formula  case  theory  remark  result
glassy GeO$_{2}$  reaction Ge-O + H2O → Ge-OH + H-O of one molecule with one Ge-O bond, single site chosen for a low-energy TS and product: bond length 1.77 Å, Ge under attack bound to 4 O, departing O bound to 2 Ge with a bond angle of 114°  r2SCAN+rVV10  barely checked against measurements; a learned potential made the glass; probably about 0.2 eV too low, to judge by coupled cluster on molecules  transition-state energy (relative to the free gas and the empty glass) -0.13 eV; activation barrier (from the molecule's lowest state beside the bond) 0.54 eV
gas-phase ion-pair dissociation e⁻ + TaHF$_{2}$ → TaF$_{2}$⁺ + H⁻ + e⁻  -  CCSD(T)//ωB97X-D3(BJ)  not checked against measurements; a ground state's spin is unsure  thermochemical threshold energy at 0 K 10.52 eV